First-principles data

When interstitial Si in Zn4SeS3 (P-43m) (an ordered alloy) is calculated with r2SCAN with HSE06 band edges (remark: a lower state may be missing; a charge may not be stable), the q_min (lowest stable charge state) is -2 e.
We ran r2SCAN with HSE06 band edges on substitutional Pt on the C site (PtC) in Si2CN4 (Aea2) (remark: the carriers may be the host's own; a charge may not be stable) and found that its q_min (lowest stable charge state) is -4 e.